Simulation summary

HSE06 on r2SCAN+rVV10 geometries run on ZrO2, tetragonal, S.G. P42/nmc, 6.25% of cation sites occupied by Ce, Zr30Ce2O64 SQS supercell, one configuration, matched to the polar phase's (001) plane at -1% biaxial strain, own lowest-energy orientation (remark: not checked against measurements) finished: calculated band gap (counting any defect levels) = 4.32 eV
r2SCAN+rVV10//rev-vdW-DF2 run on the reaction SiH2CH3* → SiHCH3* + H* on Si-terminated C54-TiSi2(111) (remark: not checked against measurements) finished: reaction energy (each species adsorbed separately) = -0.19 eV
PBE0-D3(BJ) run on the gas-phase reaction InMe2(NEtMe) → InMe2(NHMe) + C2H4 (remark: not checked against measurements) finished: activation enthalpy at 298 K (one step) = 252.6 kJ/mol, activation entropy at 298 K and 1 bar (one step) = 0 J/(mol K)
scalar-relativistic PBE0 run on an isolated pair of neutral Mo and Hg atoms, lowest electronic state found, head-on collision, by centre-of-mass energy (remark: not checked against measurements) finished: distance of closest approach (at 1 eV) = 2.328 Å, distance of closest approach (at 3 eV) = 2.119 Å, distance of closest approach (at 10 eV) = 1.837 Å, distance of closest approach (at 30 eV) = 1.545 Å, distance of closest approach (at 100 eV) = 1.231 Å, distance of closest approach (at 300 eV) = 0.980 Å
optB88-vdW//r2SCAN+rVV10 run on amorphous HfO2 surface bearing 6.7 OH groups per nm², reaction O-H* + Ru(EtCp)(dmpd) → O-Ru(dmpd)* + EtCpH (Ru(EtCp)(dmpd) = (2,4-dimethylpentadienyl)(ethylcyclopentadienyl)ruthenium), supercell area of 1.19 nm² (remark: r2SCAN+rVV10 missed its lab check on barriers; crowded by its periodic images; one patch of a glass that a learned potential made) finished: activation barrier (from the adsorbed state) = 1.94 eV, transition-state energy (relative to the separated reactants) = 0.45 eV
r2SCAN+rVV10 run on HF adsorbed on TiN(111) terminated by a complete O layer on the sites of the next N layer, molecular adsorbate, areal density 1.08 nm⁻² (remark: not checked against measurements; an idealized termination) finished: adsorption energy (negative if bound) = -0.22 eV
r2SCAN+rVV10 on rescaled rev-vdW-DF2 geometries run on Si/Ti-terminated Ti5Si3(0001) with one outermost Si atom replaced by Cl (remark: the same calculation in rev-vdW-DF2 missed its lab check on pure metals; the slab may have a lower magnetic state; metastable, as the impurity lies lower away from the site) finished: substitution energy (Cl taken from gaseous HCl minus ½ H2, Si returned to solid Si) = -0.53 eV, segregation energy (from the like site 5.1 Å deep, negative if this site is favored) = -2.77 eV
transition-state theory with Eckart tunneling on PW6B95-D3(BJ)//ωB97X-D3(BJ) run on gas-phase reaction between AlH(CH3)2 and atomic H yielding Al(CH3)2 and H2 by abstraction (remark: in ωB97M-V at 300 °C it's limited by collisions, so only an upper bound; overstated, as the saddle lies below the reactants) finished: log10 of the rate constant in cm³ molecule⁻¹ s⁻¹ (100 °C, high-pressure limit) = -8.7, log10 of the rate constant in cm³ molecule⁻¹ s⁻¹ (200 °C, high-pressure limit) = -8.6, log10 of the rate constant in cm³ molecule⁻¹ s⁻¹ (300 °C, high-pressure limit) = -8.6, log10 of the rate constant in cm³ molecule⁻¹ s⁻¹ (400 °C, high-pressure limit) = -8.7
HSE run on cubic SrTiO3 [Pm-3m], Si on O's site (remark: the perfect host is probably unstable at 0 K; this charge state isn't settled) finished: distance from the Si atom to its nearest neighbour, O (charge +6) = 1.62 Å, displacement of the Si atom from the lattice site (charge +6) = 1.68 Å, distance from the Si atom to its nearest neighbour, O (charge +4) = 1.66 Å, displacement of the Si atom from the lattice site (charge +4) = 0.92 Å
RPBE on rescaled r2SCAN geometries run on cubic scandium trialuminide [#221], freestanding 1.18 nm (111) film, number of atomic layers: 5, T: 300 K, transport axis: [1-21] (remark: not checked against measurements) finished: ballistic conductance per width (Fermi level shifted by -0.2 eV) = 6.75 G₀/nm, ballistic conductance per width (Fermi level shifted by -0.1 eV) = 5.04 G₀/nm, ballistic conductance per width (Fermi level shifted by +0.1 eV) = 5.77 G₀/nm, ballistic conductance per width (Fermi level shifted by +0.2 eV) = 6.46 G₀/nm
rev-vdW-DF2 run on hydroxylated α-Al2O3(0001), with 15.3 bridging OH per nm², band of the O-H stretch of weakly hydrogen-bonded OH bonded to two Al (the lower in wavenumber of 2 such; one mode per cell) at the reacting site after the step O-H* + MoOCl4 → O-MoOCl3* + HCl, 1.4 nm² cell (remark: not checked against measurements; the product may have lower forms) finished: infrared intensity (per cell, field normal to the surface) = 75 km/mol
optB88-vdW//rev-vdW-DF2 run on bond scission of adsorbed CHCHCO that gives CCHCO* and H* on rhodium (111) (remark: not checked against measurements) finished: reaction energy (each species adsorbed separately) = 0.04 eV